Calculated properties

Q: What does r2SCAN meta-GGA give for CoGe2Ni [Pmn2_1] (remark: doubtful: it includes the strain energy of another functional's geometry)?
A: The formation energy from the elements is -0.19 eV/atom.

Q: What does PW91 give for HfO6Pb2Zr [I4mm] (remark: doubtful: it includes the strain energy of another functional's geometry)?
A: The formation energy from the elements is -2.51 eV/atom.

Q: What does r2SCAN+D3(BJ) give for AuInSn2 [P-3m1] (remark: doubtful: it includes the strain energy of another functional's geometry)?
A: The formation energy from the elements is -0.05 eV/atom.

Task: estimate the DFT-LDA result for HfPtS4 [P2/m] (remark: doubtful: it includes the strain energy of another functional's geometry).
Answer: formation energy from the elements -1.01 eV/atom

Task: estimate the PET-MAD-S 1.6 (machine-learned potential) result for Na6Sn2Zn [C2/m].
Answer: formation energy from the elements -0.23 eV/atom

Q: What does DFT (PBEsol) give for CuMg6O7 [R-3m]?
A: The formation energy from the elements is -2.41 eV/atom.

Task: estimate the PBE+D3(BJ) result for Al4N3P [P-6m2].
Answer: formation energy from the elements -0.10 eV/atom

Q: What does MACE-MPA-0 (machine-learned potential) give for Nb3Ta [Pm-3n]?
A: The formation energy from the elements is 0.02 eV/atom.